Simulation summary

When a sheet of WS2 is calculated with r²SCAN, the electron affinity (EA) is 3.98 eV.

We ran MACE-MPA-0 (machine-learned potential) on a (100)-oriented monoclinic NbMnGe4 surface (space group C2/m) (slab thickness = 8.4 Å) and found that its E_surf is 0.79 J m-2.

We ran PBE+D3(BJ) on the (11-20) surface of Ga2GeTe (space group R3m) (8.3 Å film) and found that its electron affinity (EA) is 4.05 eV.

When a (11-20)-oriented trigonal AlBN2 surface (space group P3m1) (slab thickness = 4.3 Å) is calculated with GGA-PBEsol, the ionization potential is 5.00 eV.

We ran DFT-LDA on the (010) surface of Mo3Al (space group Immm) (6.6 Å film) (remark: doubtful: it includes the strain energy of another functional's geometry) and found that its E_surf is 2.80 J m-2.

When a neutral lithium interstitial defect in zinc blende beryllium selenide (space group F-43m) (32-atom simulation cell) is calculated with PBEsol+D3(BJ) (remark: doubtful), the M_tot per cell is 0.001 μ_B and the maximum spin magnetic moment on a single atom is 0.000 μ_B.

We ran revPBE on a two-dimensional crystal of rhombohedral vanadium(III) chloride (space group R-3) (1-layer) and found that its E_vac − EF is 5.62 eV.

When rhombohedral BST50 (space group R3m) is calculated with GGA-PBE, the unit-cell parameter a is 5.664 angstrom and the lattice constant c is 13.96 angstrom.

When a neutral O interstitial in AlB2-type TiB2 (space group P6/mmm) (24-atom cell) is calculated with DFT-LDA, the average DOS within approximately ±0.4 eV of the Fermi level is 0.189 states/eV per atom.

When a neutral hafnium vacancy defect in hexagonal HfZrN2 (space group P-6m2) (36-site supercell, all Δμ = 0 relative to the elemental phases) is calculated with GGA-PBE (remark: doubtful: it includes the strain energy of another functional's geometry), the E_form is 3.93 eV.

When a (11-20)-oriented rhombohedral Cd2Zn3S3Te2 surface (space group R3m) (slab thickness = 8.2 Å) is calculated with GGA-PBEsol, the ionization potential is 5.42 eV.

When a (110)-oriented sodium chloride surface (slab thickness = 9.9 Å) is calculated with DFT-LDA (remark: doubtful: it includes the strain energy of another functional's geometry), the E_surf is 0.44 J m-2. Measurements on NaCl (Fm-3m) find a surface energy of 0.3 J/m² (experimental).

We ran PET-OMat-S (machine-learned potential) on orthorhombic CsTlP2S6 (space group Imm2) (remark: doubtful: it relaxed to a cell whose proportions differ from the given one's by over 8%; without LO-TO splitting) and found that its highest optical phonon frequency at Γ is 628 1/cm.

When a (001)-oriented B1 cesium chloride surface (slab thickness = 13.8 Å) is calculated with PBE+D3, the electron affinity (EA) is 0.52 eV.

We ran rev-vdW-DF2 on the (110) surface of ThPdSn (space group F-43m) (14.2 Å film) (remark: doubtful: the gap is so narrow that the bands may be crossed or inverted) and found that its calculated bandgap energy is 0.03 eV.

We ran DFT-LDA on a neutral tellurium-on-indium antisite defect in rhombohedral InGaSeTe (space group R3m) (biaxially strained by +1% in the (0001) plane (ordered-cell indices), supercell of 28 atoms, chemical potentials of the pure elements) (remark: doubtful: it includes the strain energy of another functional's geometry) and found that its E_form is 1.92 eV.

When a (110)-oriented orthorhombic La2Co3 surface (space group Cmce) (slab thickness = 8.5 Å) is calculated with GGA-PBEsol, the mean NN distance is 2.412 angstrom, the z_max − z_min of the slab's atomic positions is 7.924 angstrom and the shortest interatomic distance d_min is 2.239 angstrom.

We ran PET-OMat-S (machine-learned potential) on a neutral Al vacancy in InGa2AlO6 (space group R3) (40-atom cell, from the pure elements) and found that its E_form is 12.07 eV.

When cubic NbCoPb (space group F-43m) is calculated with GGA-PBE, the mean atomic volume is 18.7 Å³ per atom.

When a (11-20)-oriented trigonal MnPdTe2 surface (space group P-3m1) (slab thickness = 8.3 Å) is calculated with GGA-PBEsol, the average DOS within approximately ±0.2 eV of the Fermi level is 0.491 states/eV per atom, the spin polarization near the Fermi level is 9.77 % and the maximum spin magnetic moment on a single atom is 3.539 μ_B.

We ran GGA-PBE on a (001)-oriented monoclinic IrCoSi2 surface (space group P21) (slab thickness = 13.9 Å) and found that its calculated bandgap energy is 0.00 eV.

We ran GGA-PBE on a neutral iridium vacancy defect in tetragonal Al2Ir (space group P4/mmm) (24-atom supercell, Ir-rich conditions) and found that its E_form is 2.50 eV.

When a (010)-oriented orthorhombic hafnium silicate surface (space group Cmmm) (slab thickness = 9.8 Å) is calculated with HSE06@PBE, the electron affinity (EA) is 5.08 eV.

We ran PBE+D3(BJ) on a two-dimensional crystal of rhombohedral AsSbSe2Te (space group R3m) (3-layer) (remark: doubtful) and found that its ionization potential is 5.22 eV.